{"formula": "LaNiZnSi (100) surface", "sg": "No. 65", "case": "thickness t = 4.2 Å", "xc": "PBE", "mean nearest-neighbour (NN) spacing [Å]": 2.510, "slab thickness d between the centres of the outermost atoms [Å]": 3.460, "minimum nearest-neighbour distance [Å]": 2.298}
{"formula": "PdPt3As8", "sg": "No. 148", "xc": "PBEsol", "mean atomic volume [Å3/atom]": 17.9}
{"formula": "AlN", "sg": "F-43m", "case": "(110) surface, 15.5 Å film", "experiment": "AlN (P63mc): ionisation energy = 9.5 eV (air-exposed epitaxial film, unchanged after sputter and anneal, synchrotron ARUPS)", "xc": "r2SCAN", "ionization energy [eV]": 5.82}
{"formula": "Zr3CN2", "sg": "No. 164", "case": "Sn-for-Zr substitution (Sn_Zr) (next to 3 C and 3 N), 1 in every 12 substituted", "xc": "PBEsol", "energy of substitution [eV]": 5.80}
{"formula": "ordered Hf0.25Ti0.75Si2", "sg": "No. 38", "xc": "vdW-DF-C09", "density of states within about 0.4 eV of the Fermi energy [states/eV per atom]": 0.287}
{"formula": "Ge2BiSbTeSe4", "sg": "No. 8", "xc": "r2SCAN", "remark": "doubtful: it includes the strain energy of another functional's geometry", "ΔEf [eV per atom]": -0.18}
{"formula": "ordered In0.5Ga0.25Al0.25N (11-20) surface", "sg": "No. 160", "case": "thickness t = 6.7 Å", "xc": "PBE", "remark": "doubtful: it includes the strain energy of another functional's geometry", "E_surf [J/m^2]": 1.27}
{"formula": "AgCu2Sn (11-20) surface", "sg": "No. 187", "case": "thickness t = 4.1 Å", "xc": "LDA", "density of states within about 0.2 eV of the Fermi energy [states/eV per atom]": 0.354}
{"formula": "TiTaSi4", "sg": "No. 22", "case": "As-for-Si substitution (As_Si) (14-fold site), 1 in every 24 substituted", "xc": "PBEsol", "energy of substitution [eV]": 0.49}
{"formula": "CaF2-type CoSi2 (111) surface", "case": "thickness t = 9.3 Å", "xc": "PBEsol", "remark": "doubtful: it includes the strain energy of another functional's geometry", "E_surf [J/m^2]": 1.77}
{"formula": "BaHfCCl", "sg": "No. 160", "case": "neutral C vacancy (V_C), 28-atom host supercell, chemical potentials taken from the elemental phases", "xc": "MACE-MPA-0 (machine-learned potential)", "energy of formation [eV]": 2.20}
{"formula": "Al3PAs2", "sg": "No. 119", "xc": "r2SCAN", "directionally averaged hole effective mass (harmonic mean) [m_0]": 0.299}
{"formula": "3C-SiC", "xc": "PBE", "remark": "doubtful", "largest normal-mode wavenumber at the simulation cell's Brillouin-zone center [1/cm]": 806.2}
{"formula": "AlTaO4 (100) surface", "sg": "No. 12", "case": "thickness t = 11.6 Å", "xc": "r2SCAN", "mean nearest-neighbour (NN) spacing [Å]": 1.860, "slab thickness d between the centres of the outermost atoms [Å]": 10.18, "minimum nearest-neighbour distance [Å]": 1.790}
{"formula": "MoGeSi", "sg": "No. 107", "case": "neutral Mo vacancy (V_Mo), supercell size: 27 atoms", "xc": "PBEsol", "density of states within about 0.4 eV of the Fermi energy [states/eV per atom]": 0.183}
{"formula": "LiCl", "sg": "P63mc", "case": "(10-10) surface, 10.2 Å film", "xc": "r2SCAN", "remark": "doubtful: it includes the strain energy of another functional's geometry", "E_surf [J/m^2]": 0.25}